DFT results

1. tetragonal Ge3PdSr in #107: r²SCAN Pd 4d orbital occupancy per atom 9.3, occupied Pd 4d band centre relative to EF -3.84 eV, Ge 4s orbital occupancy per atom 1.5, occupied Ge 4s band centre relative to EF -8.36 eV, Ge 4p orbital occupancy per atom 2.8, occupied Ge 4p band centre relative to EF -3.30 eV
2. tetragonal I8In2KTl in #119: r2SCAN+rVV10 K 3p orbital occupancy per atom 6.0, centroid of the occupied K 3p PDOS (E_VBM = 0) -12.78 eV, Tl 6s orbital occupancy per atom 2.0, centroid of the occupied Tl 6s PDOS (E_VBM = 0) -3.63 eV, Tl 6p orbital occupancy per atom 0.9, In 5s orbital occupancy per atom 1.0
3. tetragonal Hf2IrNi2 in #127: r²SCAN Hf 5d orbital occupancy per atom 3.1, occupied Hf 5d band centre relative to EF -2.81 eV, Ni 3d orbital occupancy per atom 8.8, occupied Ni 3d band centre relative to EF -2.36 eV, Ir 5d orbital occupancy per atom 8.0, occupied Ir 5d band centre relative to EF -2.65 eV
4. Y3Ru2Ga in P4/mmm: r²SCAN Y 4d orbital occupancy per atom 2.1, occupied Y 4d band centre relative to EF -1.86 eV, Ru 4d orbital occupancy per atom 7.5, occupied Ru 4d band centre relative to EF -1.57 eV, Ga 4s orbital occupancy per atom 1.2, occupied Ga 4s band centre relative to EF -6.26 eV
5. CsYZnTe3 in Cmcm: r2SCAN+rVV10 Cs 5p orbital occupancy per atom 6.0, centroid of the occupied Cs 5p PDOS (E_VBM = 0) -8.55 eV, Y 4d orbital occupancy per atom 1.9, Zn 3d orbital occupancy per atom 10, centroid of the occupied Zn 3d PDOS (E_VBM = 0) -6.93 eV, Te 5s orbital occupancy per atom 1.8
6. monoclinic BIrPt in #11: r²SCAN Ir 5d orbital occupancy per atom 7.8, occupied Ir 5d band centre relative to EF -3.66 eV, Pt 5d orbital occupancy per atom 8.8, occupied Pt 5d band centre relative to EF -4.17 eV, B 2p orbital occupancy per atom 2.4, occupied B 2p band centre relative to EF -5.64 eV
7. monoclinic Cl6CrCuK in #5: r2SCAN+U+rVV10 Cl 3p orbital occupancy per atom 5.5, centroid of the occupied Cl 3p PDOS (E_VBM = 0) -1.98 eV
8. orthorhombic Ge3LaY in #63: r²SCAN La 5d orbital occupancy per atom 2.1, occupied La 5d band centre relative to EF -2.38 eV, La 4f orbital occupancy per atom 0.2, occupied La 4f band centre relative to EF -1.47 eV, Y 4d orbital occupancy per atom 2.1, occupied Y 4d band centre relative to EF -2.31 eV
9. orthorhombic CmFeC2 in #38: r²SCAN per-atom curium 6d orbital population (occupied states) 2.1, occupied Cm 6d band center relative to the Fermi level -3.75 eV, per-atom curium 5f orbital population (occupied states) 7.1, occupied Cm 5f band center relative to the Fermi level -3.23 eV, Fe 3d orbital occupancy per atom 6.6, occupied Fe 3d band centre relative to EF -2.65 eV
10. hexagonal CeCuPb in #194: r²SCAN Pb 6s orbital occupancy per atom 1.5, occupied Pb 6s band centre relative to EF -9.01 eV, Pb 6p orbital occupancy per atom 3.2, occupied Pb 6p band centre relative to EF -2.07 eV
11. monoclinic AmFeNaO6W in #4: r2SCAN+U W 5d orbital occupancy per atom 3.0, centroid of the occupied W 5d PDOS (E_VBM = 0) -6.23 eV, O 2p orbital occupancy per atom 4.9, centroid of the occupied O 2p PDOS (E_VBM = 0) -4.36 eV
12. tetragonal B2Ir5NiSc2 in #127: r²SCAN Sc 3d orbital occupancy per atom 1.8, occupied Sc 3d band centre relative to EF -3.17 eV, Ni 3d orbital occupancy per atom 8.6, occupied Ni 3d band centre relative to EF -2.15 eV, Ir 5d orbital occupancy per atom 7.9, occupied Ir 5d band centre relative to EF -3.64 eV
13. monoclinic AlO7P2Tl in #14: r²SCAN Tl 6s orbital occupancy per atom 1.9, centroid of the occupied Tl 6s PDOS (E_VBM = 0) -1.91 eV, Tl 6p orbital occupancy per atom 0.4, centroid of the occupied Tl 6p PDOS (E_VBM = 0) -2.86 eV, Al 3p orbital occupancy per atom 0.8, centroid of the occupied Al 3p PDOS (E_VBM = 0) -5.64 eV
14. tetragonal Bi2CrO6 in #136: r²SCAN O 2p orbital occupancy per atom 4.9, occupied O 2p band centre relative to EF -3.82 eV
15. orthorhombic ErS3Sc in #62: r²SCAN Er 5d orbital occupancy per atom 1.8, Sc 3d orbital occupancy per atom 1.6, S 3p orbital occupancy per atom 4.8, centroid of the occupied S 3p PDOS (E_VBM = 0) -2.29 eV
16. TiNi9Ga2 in P4/mmm: r²SCAN Ga 4p orbital occupancy per atom 2.5, occupied Ga 4p band centre relative to EF -4.38 eV